## NbIrZn (Cmcm)
PBEsol results
remark: without LO-TO splitting
highest zone-center phonon: 265 cm⁻¹

## NaLa2RbTe4 (P2/m)
B3LYP results
remark: without LO-TO splitting
highest zone-center phonon: 145 cm⁻¹